First-principles data

N diffusion along the coincidence interface of Mo(110) with Ti(0001), matched at 15:14 surface cells, rotated by 0.4°, Ti strained by 1.4% and -0.6% by PBEsol (remark: the same calculation in r2SCAN missed its lab check; an idealized interface; may depend on the cell's width; some host atoms leave their sites in the lowest form; the defect probably lies lower away from the interface; a lower structure of the clean boundary exists) -> energy penalty for interstitial occupancy by N relative to its most stable state there 0.00 eV